monoclinic HfO2 (P21/c), N on O's site next to Sn on Hf's site, charge +1, on the O site with 3 Hf at 2.04 to 2.14 Å, atom: N with 1 O at 1.51 Å, 1 Sn at 2.11 Å and 2 Hf at 2.20 Å, part of the defect by HSE06 ΔSCF on r2SCAN geometries (remark: such values missed their lab check) → core-level N 1s binding-energy shift (relative to N on O's site at charge -1) 3.09 eV
β-Si$_{3}$N$_{4}$(0001) (6.0 NH$_{2}$/nm², 6.0 NH/nm²), N atom (in a molecule with no bond to the surface; bonded to 2 C and Zr; accepting an H bond from N; one of 4 alike) of intact adsorbed Zr(NEtMe)4, coverage 0.67 × 10¹⁴ cm⁻² by PBEsol ΔSCF on r2SCAN+rVV10 geometries (remark: not checked against measurements) → core-level N 1s binding-energy shift (relative to N bonded to 2 C and Zr in gaseous Zr(NEtMe)4) -0.67 eV